DFT results

According to r2SCAN on r2SCAN+rVV10 geometries, a surface Al atom (bonded to 3 O, and to F of the adsorbate; 0.4 Å above the adsorbate-free surface's top heavy atom) beside reacted SF4 (split into F3S (on O) and F (on Al)) on bare (0001) surface of α-Al$_{2}$O$_{3}$ (coverage = 0.73/nm2) (remark: other products may be lower) has an atoms-in-molecules (AIM) charge on Al in the ground state of 2.49 e and a Bader charge on core-ionised Al, counting the hole's positive charge of 3.01 e.